Simulation summary

formula  symmetry  method  result  lab value
wurtzite AlSb  P63mc  r2SCAN  VRH shear modulus G 31.74 GPa; Young's modulus E in the Hill approximation 80.01 GPa; C11 102.4 GPa; C12 37.06 GPa; C13 25.67 GPa  AlSb (F-43m): Young's modulus = 83 GPa (polycrystal, 298 K); AlSb (zincblende, F-43m): shear modulus = 31.1 GPa (isotropic polycrystal average)
1T-hafnium diselenide  P3̄m1  PBE+D3(BJ)  VRH shear modulus G 26.93 GPa; Young's modulus E in the Hill approximation 64.89 GPa; C11 120.2 GPa; C12 23.43 GPa; C13 8.82 GPa  -
rhombohedral La₂PbZrO₆  R3̄  SevenNet-l3i5 (machine-learned potential)  VRH shear modulus G 37.96 GPa; Young's modulus E in the Hill approximation 99.42 GPa; C11 175.4 GPa; C12 96.80 GPa; C13 41.81 GPa; C33 113.3 GPa  -
AuAgSn2  P3m1  PET-OMat-S (machine-learned potential)  VRH shear modulus G 12.25 GPa; Young's modulus E in the Hill approximation 34.46 GPa; C11 71.17 GPa; C12 61.74 GPa; C13 45.00 GPa; C33 111.0 GPa  -
tetragonal Fe₆CoPd₅  P4/mmm  MACE-MPA-0 (machine-learned potential)  VRH shear modulus G 69.94 GPa; Young's modulus E in the Hill approximation 184.4 GPa; C11 221.2 GPa; C12 135.2 GPa; C13 144.1 GPa; C33 231.6 GPa  -
YSc2N3  Immm  PBEsol  VRH shear modulus G 145.7 GPa; Young's modulus E in the Hill approximation 349.9 GPa; ν_VRH 0.201; polycrystalline P-wave velocity 8.822 km s⁻¹; transverse wave speed c_T in a polycrystalline solid 5.397 km s⁻¹; Θ_D (elastic) 770.2 K  -
Ga4C3  R-3m  PET-OMAD-S (machine-learned potential)  VRH shear modulus G 89.48 GPa; Young's modulus E in the Hill approximation 221.2 GPa; C11 292.5 GPa; C12 109.6 GPa; C13 59.92 GPa; C33 231.7 GPa  -
tetragonal Na₂TaNbO₆  P4/mmm  r2SCAN  VRH shear modulus G 116.9 GPa; Young's modulus E in the Hill approximation 294.9 GPa; C11 463.2 GPa; C12 77.72 GPa; C13 77.67 GPa  -